DFT results

GGA-PBEsol run on Sc5Al3N8 in Immm finished: lowest optical phonon at the zone centre (negative if imaginary) = 122.8 cm⁻¹
HSE run on K2CdSnBi2 in P3m1 finished: lowest optical phonon at the zone centre (negative if imaginary) = 17.18 cm⁻¹
r²SCAN run on Ti2PbO5 in C2 finished: lowest optical phonon at the zone centre (negative if imaginary) = -44.71 cm⁻¹
r²SCAN run on Pt3Ru2 in R-3m, +0.8% biaxial strain in the (0001) plane finished: lowest optical phonon at the zone centre (negative if imaginary) = 50.38 cm⁻¹
PET-OMat-S (machine-learned potential) run on MgKRbCl4 in I4mm finished: lowest optical phonon at the zone centre (negative if imaginary) = 51.05 cm⁻¹
GGA-PBEsol run on InSe in I4/mmm finished: lowest optical phonon at the zone centre (negative if imaginary) = 51.62 cm⁻¹
EAM (force field) run on Pd7Co in Fm-3m finished: lowest optical phonon at the zone centre (negative if imaginary) = 77.62 cm⁻¹
GGA-PBEsol run on RuTi5 in Cmmm, +1% uniaxial strain along [100] finished: lowest optical phonon at the zone centre (negative if imaginary) = 113.8 cm⁻¹
r²SCAN run on 4H-Ag, +2% biaxial strain in the (0001) plane, other dimensions held finished: lowest optical phonon at the zone centre (negative if imaginary) = 48.49 cm⁻¹
GGA-PBEsol run on Zr2Ti2GeSi in P4mm, -1% biaxial strain in the (001) plane finished: lowest optical phonon at the zone centre (negative if imaginary) = 134.2 cm⁻¹
GGA-PBEsol run on MgHgO2 in R-3m finished: lowest optical phonon at the zone centre (negative if imaginary) = 133.6 cm⁻¹, mean electronic relative permittivity = 5.294, long-wavelength refractive index (mean over directions) = 2.301
GGA-PBEsol run on Ta2WGeSi5 in C2 finished: lowest optical phonon at the zone centre (negative if imaginary) = 116.3 cm⁻¹, electron-phonon coupling constant λ = 0.285, electrons' mean free path at 300 K = 10.06 nm